r2SCAN meta-GGA run on low-density non-crystalline InGaZnO4 (mass density 5.53 g/cm³), O atom (bonded to 3 In and 1 Zn; 3.16 Å from the defect) at an O vacancy holding two H (charge 0; as two H on metals; the missing O was bonded to 3 In and 1 Ga; nearest metals Ga at 1.9 Å, In at 2.3 Å, In at 2.4 Å, In at 2.8 Å and Zn at 3.3 Å) (remark: such values missed their lab check; a learned potential made the glass; includes a lasting rearrangement of the glass) finished: quadrupole coupling C_Q of ¹⁷O = -1.80 MHz, field-gradient asymmetry η = 0.09
r2SCAN meta-GGA run on amorphous phase of In-Ga-Zn-O with 1:4:1 cation stoichiometry, O atom (neighbours Ga at 1.81 Å (which has 4 O), Zn at 1.93 Å (4 O), Ga at 2.02 Å (4 O); 2.62 Å from the defect) at interstitial H (charge -1; as H on metal; nearest metals Ga at 1.6 Å, Zn at 2.7 Å, Ga at 3.1 Å, Ga at 3.2 Å and Zn at 3.3 Å) (remark: such values missed their lab check; a learned potential made the glass; usually not the lowest form at this charge) finished: quadrupole coupling C_Q of ¹⁷O = 4.28 MHz, field-gradient asymmetry η = 0.66
r2SCAN meta-GGA run on amorphous phase of In-Ga-Zn-O with 3:1:1 cation stoichiometry, O atom (bonded to 4 In; 2.64 Å from the defect) at an O vacancy holding one H (charge +1; as H on metal; the missing O was bonded to 4 In; nearest metals In at 2.1 Å, In at 2.3 Å, In at 2.3 Å, In at 2.5 Å and In at 3.1 Å) (remark: such values missed their lab check; a learned potential made the glass) finished: quadrupole coupling C_Q of ¹⁷O = 2.71 MHz, field-gradient asymmetry η = 0.74
r2SCAN with semicore states run on amorphous phase of In-Ga-Zn-O with 3:2:1 cation stoichiometry, O atom (bonded to 2 In, 1 Ga and 1 Zn at 1.88 to 2.24 Å), quenched, defect-free, sample ID 3 (remark: such values missed their lab check; a learned potential made the glass) finished: quadrupole coupling C_Q of ¹⁷O = -2.62 MHz
LAK on r2SCAN geometries run on amorphous In-Ga mixed oxide with a molar In-to-Ga ratio of 1:5, O atom (bonded to 2 In and 1 Ga at 1.85 to 2.36 Å), quenched, defect-free, sample ID 8 (remark: such values missed their lab check; a learned potential made the glass) finished: quadrupole coupling C_Q of ¹⁷O = 4.54 MHz
r2SCAN with semicore states run on amorphous Ga-Zn oxide (Ga:Zn = 2:1), O atom (bonded to 1 Ga and 2 Zn at 1.87 to 1.91 Å), defect-free, quenched sample 5 (remark: such values missed their lab check; a learned potential made the glass) finished: quadrupole coupling C_Q of ¹⁷O = 5.56 MHz
HSE06 on r2SCAN geometries run on amorphous In-Zn oxide (In:Zn = 1:5), O atom (bonded to 4 Zn; 3.83 Å from the defect) at interstitial H (charge -1; as a hydroxyl; nearest metals Zn at 2.0 Å, Zn at 2.3 Å, Zn at 2.5 Å, Zn at 2.5 Å and Zn at 2.8 Å) (remark: such values missed their lab check; a learned potential made the glass; it may ionize in a larger cell; metals trap two of the electrons, and in HSE06 such forms are almost never as stable as charge +1) finished: quadrupole coupling C_Q of ¹⁷O = -0.96 MHz
HSE06 on r2SCAN geometries run on amorphous Ga-Zn mixed oxide with a molar Ga-to-Zn ratio of 5:1, O atom (bonded to 3 Ga; 2.72 Å from the defect) at interstitial H (charge +1; as a hydroxyl; nearest metals Ga at 2.3 Å, Ga at 2.4 Å, Ga at 2.7 Å, Ga at 2.9 Å and Ga at 3.1 Å) (remark: such values missed their lab check; a learned potential made the glass) finished: quadrupole coupling C_Q of ¹⁷O = 4.87 MHz
LAK on r2SCAN geometries run on amorphous Ga-Zn mixed oxide with a molar Ga-to-Zn ratio of 1:2, O atom (bonded to 2 Ga and 2 Zn; 3.93 Å from the defect) at an O vacancy (charge 0; the missing O was bonded to 1 Ga and 2 Zn; nearest metals Zn at 1.3 Å, Ga at 1.6 Å, Zn at 1.7 Å, Zn at 3.4 Å and Ga at 3.5 Å) (remark: such values missed their lab check; a learned potential made the glass) finished: quadrupole coupling C_Q of ¹⁷O = -3.84 MHz
r2SCAN with semicore states run on amorphous In-Ga-Zn oxide (In:Ga:Zn = 1:1:2), O atom (bonded to 1 In, 1 Ga and 1 Zn at 1.83 to 2.18 Å), defect-free, quenched sample 8 (remark: such values missed their lab check; a learned potential made the glass) finished: quadrupole coupling C_Q of ¹⁷O = 3.29 MHz
LAK on r2SCAN geometries run on amorphous Ga-Zn mixed oxide with a molar Ga-to-Zn ratio of 1:5, O atom (bonded to 1 Ga and 2 Zn at 1.82 to 1.94 Å), quenched, defect-free, sample ID 7 (remark: such values missed their lab check; a learned potential made the glass) finished: quadrupole coupling C_Q of ¹⁷O = 4.08 MHz
LAK on r2SCAN geometries run on amorphous phase of In-Ga-Zn-O with 2:1:3 cation stoichiometry, O atom (bonded to 1 In, 1 Ga and 2 Zn at 1.89 to 2.31 Å), quenched, defect-free, sample ID 7 (remark: such values missed their lab check; a learned potential made the glass) finished: quadrupole coupling C_Q of ¹⁷O = -2.01 MHz
LAK on r2SCAN geometries run on amorphous In-Ga mixed oxide with a molar In-to-Ga ratio of 1:2, O atom (bonded to 1 In and 2 Ga at 1.85 to 2.45 Å), quenched, defect-free, sample ID 8 (remark: such values missed their lab check; a learned potential made the glass) finished: quadrupole coupling C_Q of ¹⁷O = 4.15 MHz
LAK on r2SCAN geometries run on amorphous In-Ga-Zn oxide (In:Ga:Zn = 2:1:2), O atom (bonded to 1 Ga and 3 Zn; 3.36 Å from the defect) at an O vacancy (charge 0; the missing O was bonded to 1 In, 1 Ga and 1 Zn; nearest metals Ga at 1.6 Å, In at 1.6 Å, Zn at 2.0 Å, In at 3.3 Å and Zn at 3.4 Å) (remark: such values missed their lab check; a learned potential made the glass) finished: quadrupole coupling C_Q of ¹⁷O = 2.96 MHz
HSE06 on r2SCAN geometries run on amorphous phase of In-Ga-Zn-O with 5:1:3 cation stoichiometry, O atom (bonded to 3 In and 1 Ga; 3.31 Å from the defect) at interstitial H (charge -1; as H on metal; nearest metals Zn at 1.7 Å, Zn at 1.9 Å, In at 2.3 Å, Ga at 2.4 Å and Zn at 3.1 Å) (remark: such values missed their lab check; a learned potential made the glass; usually not the lowest form at this charge) finished: quadrupole coupling C_Q of ¹⁷O = 4.86 MHz
HSE06 on r2SCAN geometries run on amorphous Ga-Zn mixed oxide with a molar Ga-to-Zn ratio of 1:1, O atom (bonded to 1 Ga and 2 Zn; 3.02 Å from the defect) at interstitial H (charge +1; as a hydroxyl; nearest metals Zn at 2.2 Å, Ga at 2.3 Å, Zn at 2.4 Å, Zn at 2.6 Å and Ga at 2.6 Å) (remark: such values missed their lab check; a learned potential made the glass) finished: quadrupole coupling C_Q of ¹⁷O = 5.18 MHz
r2SCAN meta-GGA run on amorphous In-Ga mixed oxide with a molar In-to-Ga ratio of 1:1, O atom (bonded to 2 In and 1 Ga; 2.98 Å from the defect) at an O vacancy with one H 3.0 Å away (charge +1; as H on metal; the missing O was bonded to 2 In and 2 Ga; the metals nearest to the vacant site are In at 2.2 Å, Ga at 2.4 Å, Ga at 2.4 Å, In at 2.8 Å and Ga at 3.4 Å) (remark: such values missed their lab check; a learned potential made the glass) finished: quadrupole coupling C_Q of ¹⁷O = -4.64 MHz, field-gradient asymmetry η = 0.83
r2SCAN meta-GGA run on amorphous In-Zn mixed oxide with a molar In-to-Zn ratio of 5:1, O atom (bonded to 3 In; 3.40 Å from the defect) at an O vacancy holding two H (charge 0; as two H on metals; the missing O was bonded to 2 In and 1 Zn; nearest metals Zn at 2.0 Å, In at 2.2 Å, In at 2.5 Å, Zn at 2.7 Å and In at 3.5 Å) (remark: such values missed their lab check; a learned potential made the glass; includes a lasting rearrangement of the glass) finished: quadrupole coupling C_Q of ¹⁷O = -3.65 MHz, field-gradient asymmetry η = 0.83
HSE06 on r2SCAN geometries run on amorphous phase of In-Ga-Zn-O with 1:3:6 cation stoichiometry, O atom (bonded to 1 In, 1 Ga and 1 Zn; 2.56 Å from the defect) at interstitial H (charge -1; as a hydroxyl; nearest metals Zn at 2.5 Å, Zn at 2.6 Å, In at 2.7 Å, In at 2.8 Å and In at 3.1 Å) (remark: such values missed their lab check; a learned potential made the glass; metals trap two of the electrons, and in HSE06 such forms are almost never as stable as charge +1) finished: quadrupole coupling C_Q of ¹⁷O = 6.34 MHz
HSE06 on r2SCAN geometries run on amorphous In-Zn oxide (In:Zn = 1:2), O atom (bonded to 1 In and 3 Zn; 3.33 Å from the defect) at interstitial H (charge -1; as H on metal; nearest metals In at 1.9 Å, In at 2.0 Å, Zn at 2.8 Å, In at 2.9 Å and Zn at 3.1 Å) (remark: such values missed their lab check; a learned potential made the glass; usually not the lowest form at this charge; the sign means little, as η is near 1) finished: quadrupole coupling C_Q of ¹⁷O = -2.34 MHz
LAK on r2SCAN geometries run on amorphous phase of In-Ga-Zn-O with 2:3:1 cation stoichiometry, O atom (bonded to 1 In, 2 Ga and 1 Zn; 2.79 Å from the defect) at an O vacancy (charge +2; the missing O was bonded to 1 In and 2 Ga; nearest metals Ga at 2.3 Å, Ga at 2.4 Å, In at 2.6 Å, Zn at 2.8 Å and Ga at 3.1 Å) (remark: such values missed their lab check; a learned potential made the glass; includes a lasting rearrangement of the glass) finished: quadrupole coupling C_Q of ¹⁷O = -1.88 MHz
LAK on r2SCAN geometries run on amorphous phase of In-Ga-Zn-O with 1:2:1 cation stoichiometry, O atom (bonded to 3 Ga; 2.58 Å from the defect) at an O vacancy with two H 2.2 and 4.7 Å away (charge +2; as one H on metal and a hydroxyl; the missing O was bonded to 2 In, 1 Ga and 1 Zn; the metals nearest to the vacant site are Zn at 2.0 Å, Ga at 2.1 Å, In at 2.5 Å, In at 2.9 Å and Ga at 3.2 Å) (remark: such values missed their lab check; a learned potential made the glass) finished: quadrupole coupling C_Q of ¹⁷O = 4.98 MHz
r2SCAN meta-GGA run on amorphous phase of In-Ga-Zn-O with 1:3:2 cation stoichiometry, O atom (bonded to 1 Ga and 3 Zn; 2.84 Å from the defect) at an O vacancy holding one H (charge +1; as H on metal; the missing O was bonded to 2 Ga and 2 Zn; nearest metals Zn at 1.7 Å, Ga at 1.9 Å, Ga at 2.3 Å, Zn at 2.4 Å and Ga at 3.4 Å) (remark: such values missed their lab check; a learned potential made the glass) finished: quadrupole coupling C_Q of ¹⁷O = 3.22 MHz, field-gradient asymmetry η = 0.88
r2SCAN meta-GGA run on amorphous In-Zn mixed oxide with a molar In-to-Zn ratio of 1:3, O atom (bonded to 2 In and 2 Zn; 3.14 Å from the defect) at an O vacancy (charge +2; the missing O was bonded to 1 In and 3 Zn; nearest metals Zn at 2.3 Å, In at 2.3 Å, Zn at 2.6 Å, Zn at 2.7 Å and Zn at 2.7 Å) (remark: such values missed their lab check; a learned potential made the glass; the sign means little, as η is near 1) finished: quadrupole coupling C_Q of ¹⁷O = -0.99 MHz, field-gradient asymmetry η = 0.90